First-principles data

With r2SCAN+rVV10, we obtain for a surface W atom (bonded to 10 W, and to W of the adsorbate; level with the adsorbate-free surface's top heavy atom; one of 2 alike) beside the adsorbed product of the step WF4* → WF3* + F* (earlier: WF6 dissociates at its bond to F, then the fragment gives F to the face) on clean W(110) surface (coverage 0.88 per nm²) (remark: the product may have lower forms) a d_min(W–W) of 2.67 Å, a length of the longest tungsten–tungsten bond of 3.26 Å and a W–W(adsorbate) bond length of 2.57 Å.